compound & space group & method & shear modulus G [GPa] & modulus of elasticity in tension [GPa] \\
\hline
CaNd3Sc4Te8 & R3m & DFT (r2SCAN) & 32 & 82 \\
YOsSi3 & I4mm & DFT (PBEsol) & 59 & 155 \\